Formula; Symmetry; System; Method; Remark; Result
Mo2O8TiV; Pmmm; -; DFT (PBE); -; "spin polarisation in the vicinity of the Fermi level 39.92 %; max. atomic spin moment m_s 1.185 Bohr magnetons"
Cl2MnS4Sc2; I4/mmm; strained +0.75% in shear between [110] and [001]; PW91; doubtful: the average over energy may be far from the value at the Fermi level itself, and can even change the other way; spin polarisation in the vicinity of the Fermi level 89.94 %
W2VN3; P-6; on the lattice of Ta2VN3; DFT (PBEsol); doubtful; "spin polarisation in the vicinity of the Fermi level 26.00 %; max. atomic spin moment m_s 0.502 Bohr magnetons"
CrN5W4; I4/m; at a pressure of 3 GPa; DFT (PBEsol); doubtful; spin polarisation in the vicinity of the Fermi level 21.38 %
Ba2O6RuSn; P4/mmm; (001)-plane biaxial strain: +1%; DFT (r2SCAN); doubtful; "spin polarisation in the vicinity of the Fermi level -87.23 %; max. atomic spin moment m_s 1.143 Bohr magnetons"
Fe2CoPd3Ni2; Pmmm; -1.5% biaxial strain in the (100) plane; DFT (LDA); -; "spin polarisation in the vicinity of the Fermi level -52.45 %; max. atomic spin moment m_s 2.839 Bohr magnetons; E(ε) − E(0) 5.105 meV per atom; mean in-plane normal stress in the tension-positive convention -4.529 GPa"
CoMnPd; P3m1; -; DFT (PBE); doubtful; spin polarisation in the vicinity of the Fermi level -19.58 %
CeTi2Si2Sb; P4mm; -; DFT (PBE); -; "spin polarisation in the vicinity of the Fermi level 38.03 %; max. atomic spin moment m_s 0.560 Bohr magnetons"
CHgRu3; Pm-3m; uniaxial strain ∥ [110]: -3%; DFT (r2SCAN); doubtful; "spin polarisation in the vicinity of the Fermi level -12.89 %; max. atomic spin moment m_s 0.757 Bohr magnetons"
BFeNb; P-62m; -; DFT (r2SCAN); doubtful; "spin polarisation in the vicinity of the Fermi level 67.20 %; max. atomic spin moment m_s 0.800 Bohr magnetons"
Ce2O2Te; I4/mmm; -; DFT (PBE); -; "spin polarisation in the vicinity of the Fermi level 99.90 %; max. atomic spin moment m_s 0.928 Bohr magnetons"
CrCuKN2; P-4m2; using the KCuWN2 cell parameters; DFT (PBE); -; "spin polarisation in the vicinity of the Fermi level 99.89 %; max. atomic spin moment m_s 2.175 Bohr magnetons"